4H-SiC (P63mc), S on C's site next to interstitial N, in its lowest form at each charge by DD-r2SCAN (remark: not checked against measurements) → algebraically smallest eigenvalue of P<sub>ij</sub>, the elastic dipole tensor, in the -1 charge state with E<sub>F</sub> at the valence-band edge (positive if the crystal expands) 26.3 eV, median eigenvalue of P<sub>ij</sub> for q = -1 and E<sub>F</sub> = E<sub>v</sub> (positive = lattice expansion) 28.2 eV, largest principal value of the elastic dipole tensor in charge state -1 with the Fermi level at the VBM (positive for lattice expansion) 37.4 eV